Computed values

When MnInWO6 in P42nm is calculated with r2SCAN+U, the effective mass of electrons in the (001) plane is 4.2 m_0 and the electron effective mass along the c axis is 5.0 m_0.